compound & symmetry & theory & remark & result \\
\hline
orthorhombic La$_3$Ag$_3$Al$_2$ & Pmm2 & r2SCAN meta-GGA & the magnetic order is undecided & largest atomic moment 0.14 μB; magnetisation 0.02 T; size of the spin polarisation at Fermi level 1 %; lead of parallel spins over the best other order 0.0 meV per magnetic atom \\
monoclinic La$_5$YGe$_4$ & Cc & r2SCAN meta-GGA & the magnetic order is undecided & largest atomic moment 0.09 μB; magnetisation 0.01 T; size of the spin polarisation at Fermi level 10 % \\